Simulation summary

[HSE06] HgZn4Se5 (C2): computed least direct gap = 1.71 eV
[HSE06] SrMn2N2 (I4/mmm): computed least direct gap = 1.61 eV
[r2SCAN] Sc4Pt4BiSb3 (P-43m): computed least direct gap = 0.64 eV
[HSE06] KPbP (P63mc): computed least direct gap = 1.03 eV